First-principles data

Ta5NbC6 in C2/m, (100) surface, 9.4 Å film / PET-OMAD-S (machine-learned potential) / surface formation energy: 3.48 J/m2
(110) B2 NiAl surface, 12.1-Å-thick slab / DFT-PBEsol / surface formation energy: 1.80 J/m2
CaBi2 in Cmcm, (001) surface, 11.3 Å film / r2SCAN+D3(BJ) (remark: doubtful: it includes the strain energy of another functional's geometry) / surface formation energy: 0.72 J/m2
Li4BaP2 in I41/amd, (110) surface, 8.2 Å film / PET-MAD-S 1.6 (machine-learned potential) / surface formation energy: 0.87 J/m2
(001) PdSbSe surface in P213, 6.3-Å-thick slab / r2SCAN+rVV10 (remark: doubtful: it includes the strain energy of another functional's geometry) / surface formation energy: 0.71 J/m2
(010) BaN2 surface in C2/c, 6.5-Å-thick slab / DFT-r2SCAN / surface formation energy: 0.63 J/m2
(11-20) Al2B3As5 surface in R3m, 7.2-Å-thick slab / PBE+D3(BJ) (remark: doubtful: it includes the strain energy of another functional's geometry) / surface formation energy: 0.92 J/m2
(110) zinc-blende CdTe surface in F-43m, 9.3-Å-thick slab / SevenNet-l3i5+D3(BJ) (machine-learned potential) / surface formation energy: 0.34 J/m2
(100) TiW surface in P21/m, 8.2-Å-thick slab / MACE-MPA-0 (machine-learned potential) / surface formation energy: 2.46 J/m2
(100) AuCd-type MoIr surface, 6.7-Å-thick slab / PET-MAD-S 1.6 (machine-learned potential) / surface formation energy: 2.94 J/m2
AlB2-type ZrB2 in P6/mmm, (11-20) surface, 9.4 Å film / RPBE (remark: doubtful: it includes the strain energy of another functional's geometry) / surface formation energy: 3.37 J/m2
(110) MnPtSb surface in F-43m, 6.6-Å-thick slab / DFT-PBEsol (remark: doubtful: it includes the strain energy of another functional's geometry) / surface formation energy: 1.36 J/m2